crystal; symmetry; system; functional; peak thermoelectric power factor per relaxation time at 600 K [×10¹⁰ W/(m K² s)]; peak thermoelectric power factor per relaxation time at 900 K [×10¹⁰ W/(m K² s)]
CaGe2; P-3m1; holes; HSE06+SOC; 2.2; 3.2